When the (021) Sc2WB6 surface (Pbam, no. 55) is calculated with r2SCAN, the E_surf is 2.8 J m⁻². We ran perturbation theory (r2SCAN) on TlW3Re3Se8 (R3, no. 146) (temperature: 900, bands: hse06, carriers: electrons, doping: 19) and found that its clamped-ion permittivity ε∞ used for AMSET transport calculations is 12.5. We ran HSE06 on Cs3In10Sb7 (Cc, no. 9) and found that its calculated band gap Eg is 0.5 eV. When RbK2Bi2InS6 (P-3m1, no. 164) is calculated with HSE06, the ω_max(Γ) in HSE06 without LO-TO splitting is 281 cm^-1, the maximum IR mode intensity calculated with HSE06 is 2485 km/mol per formula unit, the ΣI_IR/V (all modes, HSE06) is 18.59 km/mol per Å³, the HSE06-calculated ratio of the strongest infrared line's strength to the summed strength of all lines is 42 % and the position of the strongest IR peak (HSE06) is 120 cm^-1. When YRh4Cd (F-43m, no. 216) (spin-orbit: if heavy) is calculated with linear response in r2SCAN, the electron-phonon interaction constant λ is 0.69. We ran r2SCAN on Hf3Ta7C6 (R-3m, no. 166) and found that its volume is 14 Å3/atom. When La2Bi4O9 (C2, no. 5) is calculated with r2SCAN, the volume is 17 Å3/atom. We ran r2SCAN on Ag2CuAsS4 (C2, no. 5) and found that its phonon thermal conductivity κph in the direction where it is highest, from the Boltzmann equation with r2SCAN at 300 K is 0.36 W m-1 K-1. When the (010) HfGeBr4Cl2 surface (P1, no. 1) is calculated with r2SCAN, the E_surf is 0.1 J m⁻². We ran r2SCAN, for the best-conducting or the mean polarisation on Sr5Sm2Rh (R-3m) (remark: above a zero of ε1 at 0.24 eV that is too damped to count) and found that its lowest plasmon energy for the most conductive or the average polarisation is 8.98 eV. When YTc4Si2 (Cmmm) is calculated with PBEsol, the shear modulus of elasticity is 93 GPa and the tensile modulus is 237 GPa. We ran r2SCANh on Mg4CuAg3Sb4 (I-4m2, no. 119) and found that its E_f is -0.3 eV atom⁻¹.